ilmenite-type calcium stannate, +2.25% shear deformation between [1-100] and [11-20] by M08-SO → computed direct band gap 7.642 eV, median energy of optical excitations 13.72 eV
Sn3SSe5 (space group Cm) by DFT (LDA) → volume 24 Å³ per atom
Sr2PtIn3Ga4 (space group P-4m2) by WC (remark: doubtful) → average DOS within approximately ±0.2 eV of the Fermi level 0.339 states/eV per atom
HfMn2Ga4 (space group Immm) by SevenNet-0 (machine-learned potential) → lowest optical phonon frequency at Γ (imaginary shown as negative) 25.50 cm-1
Ga3PAsSb (space group P3m1), under uniaxial strain of +1% in the [0001] direction by DFT (r2SCAN) → average lateral strain -0.181 %
Hg2BeSeTe2 (space group P3m1) by TM → formation energy per atom -0.1 eV per atom
Lu4CO3 (space group Cmmm) by DFT (r2SCAN) → average DOS within approximately ±0.2 eV of the Fermi level 0.253 states/eV per atom
SrCu2O3 (space group Pmmn), under uniaxial strain of -1% in the [001] direction by MS1 → average DOS within approximately ±0.4 eV of the Fermi level 0.294 states/eV per atom